First-principles data

monoclinic Y2Sc2InN5 [C2] by GGA-PBEsol (remark: doubtful) → CBM effective mass 0.33 m_e
FrCsAu6Se4 [C2/m] by GGA-PBEsol (remark: doubtful) → CBM effective mass 0.32 m_e
tetragonal CaBaTi2O6 [P4mm] by GGA-PBEsol (remark: doubtful) → CBM effective mass 0.60 m_e
triclinic GaAlSTeSe [P1], -1.5% biaxial strain in the (100) plane, other dimensions held by GGA-PBEsol → CBM effective mass 0.26 m_e